cubic GaAs (110) (8.1 Å thick) was studied in r²SCAN+D3(BJ)+SOC (remark: doubtful: it includes the strain energy of another functional's geometry), where its surface energy σ equals 0.8 J/m^2. Experimentally, the (110) surface of GaAs (F-43m) has a surface energy of 0.87 J/m² ((110) face, fracture energy, fracture experiments). monoclinic Mo2WNa3O6 (100) (C2/m, No. 12) (10.1 Å thick) was studied in GGA-PBE, where its nearest-neighbor distance averaged over all atoms equals 2.083 angstrom, its distance between the top and bottom atomic planes of the slab equals 8.878 angstrom and its shortest interatomic distance equals 1.778 angstrom. Cd substituting for Bi in demicheleite-(Br) (BiSBr) (Pnma) (1 in 8) was studied in PBE+D3(BJ), where its unit cell dimension a equals 8.266 angstrom, its lattice parameter b equals 4.055 angstrom, its cell parameter along the c axis equals 9.545 angstrom, its average of the 5 shortest interatomic distances from the doping site equals 2.759 angstrom and its change in average atomic volume equals -0.687 %. orthorhombic GaAu (100) (Pnma, No. 62) (6.2 Å thick) was studied in GGA-PBE, where its nearest-neighbor distance averaged over all atoms equals 2.644 angstrom, its distance between the top and bottom atomic planes of the slab equals 5.072 angstrom and its shortest interatomic distance equals 2.638 angstrom. W2Mo2Se6TeS (P3m1) was studied in PET-OMAD-S+D3(BJ) (machine-learned potential) (remark: doubtful: the cell and its end members may not have kept one structure), where its mixing energy relative to WMoSe3Te and WMoSe3S in the P3m1 structure equals 4.319 meV per atom. Within GGA-PBEsol, the (111) surface of Cu2O (Pn-3m) (4.9 Å film) is found to have a computed electronic band gap of 0.8 eV. In the lab, bulk Cu2O (cuprite, Pn-3m) shows a band gap of 2.0 eV. orthorhombic CuBa2O3 (010) (Immm, No. 71) (6.2 Å thick) was studied in GGA-PBEsol, where its workfunction equals 3.0 eV. O substituting for F (site 3 of 3) in InBF4 (Pnma) (1 in 16) was studied in GGA-PBE, where its ⟨dNN⟩ at the dopant site equals 1.434 angstrom and its change in average atomic volume equals 0.864 %. Within GGA-PBE, V(Mg) (q = 0) (site 7 of 8) in trigonal Mg8S7Se (P3m1, No. 156) (periodic cell with 48 atoms) is found to have a mean outward relaxation of the nearest neighbours around the defect of 0.129 angstrom and a largest displacement of a host atom of 0.143 angstrom. Within GGA-PBE, trigonal PtSn3Te8 (10-10) (P-3m1, No. 164) (3.7 Å thick) is found to have a surface energy σ of 0.2 J/m^2. CsCl-type RhFe (110) (10.6 Å thick) was studied in GGA-PBE, where its nearest-neighbor distance averaged over all atoms equals 2.567 angstrom, its distance between the top and bottom atomic planes of the slab equals 8.601 angstrom and its shortest interatomic distance equals 2.508 angstrom. Within PET-MAD-S 1.6 (machine-learned potential), monoclinic NbAlO4 (100) (11.7 Å thick) is found to have a surface energy σ of 1.6 J/m^2. Within r²SCAN+D3(BJ), a freestanding sheet of orthorhombic PbO (1 layer thick) is found to have an energy of cleavage of 0.3 J/m^2. Within MACE-MPA-0 (machine-learned potential), Mg5ZnS2Se3Te (Pm) is found to have a VRH shear modulus G of 17.46 GPa, a Young's modulus E in the Hill approximation of 46.67 GPa, a highest Γ-point phonon frequency of the simulation cell of 330.3 cm-1, a mixing energy relative to Zn6S2Se3Te and Mg6S2Se3Te in the Pm structure of 15.21 meV per atom, a Poisson's ratio νH in the Hill approximation of 0.336 and a longitudinal sound speed in the polycrystalline material of 4.685 km s⁻¹. A neutral Ni-on-Al antisite in NiCuAl (P3m1) (27-atom cell) was studied in vdW-DF-C09 (remark: doubtful: the average over energy may be far from the value at the Fermi level itself, and can even change the other way), where its N(E) within ~0.4 eV of EF equals 0.618 states/eV per atom. V(B) (q = 0) (site 3 of 7) in monoclinic AlB7N8 (Cm, No. 8) (periodic cell with 48 atoms) was studied in GGA-PBE (remark: doubtful: the moment doesn't fit the electron count, so bands are partly filled on this k-mesh), where its computed width of the largest electronic gap close to EF equals 3.116 eV and its computed energy gap between occupied and unoccupied states equals 0.000 eV. Pb(Sb) in cuprostibite (Cu2Sb) (1/8 substitution) was studied in DFT-LDA (remark: doubtful: it includes the strain energy of another functional's geometry), where its energy of substitution equals 0.3 eV. Li2TaNbO6 (C2) was studied in GGA-PBE, where its unit cell dimension a equals 5.098 angstrom, its lattice parameter b equals 9.723 angstrom, its cell parameter along the c axis equals 5.146 angstrom, its D_calc equals 5.082 g/cc, its nearest-neighbor distance averaged over all atoms equals 1.984 angstrom and its conventional unit cell angle β equals 100.5 °. Within GGA-PBE, trigonal SnSi3 (11-20) (P3m1, No. 156) (6.0 Å thick hydrogen-passivated film) is found to have a computed minimum direct band gap of 2.578 eV. Within GGA-PBE, InGa2AlSb4 (Cm) is found to have a bulk modulus B of 43 GPa. Within HSE06@PBE, InAlSb2 (P3m1) (under -1% of biaxial strain in the (0001) plane) is found to have a computed width of the largest electronic gap close to EF of 1.226 eV and a computed energy gap between occupied and unoccupied states of 1.226 eV. rhombohedral Al2SbP (11-20) (R3m, No. 160) (6.2 Å thick) was studied in r²SCAN, where its E_vac − E_CBM equals 5.2 eV. monoclinic NiPtGeSi (P21, No. 4) was studied in PET-OMat-S (machine-learned potential), where its formation energy per atom equals -0.3 eV/atom. A freestanding sheet of orthorhombic VTaS5 (Pmm2, No. 25) (1 layer thick) was studied in r²SCAN+D3(BJ) (remark: doubtful), where its workfunction equals 5.9 eV.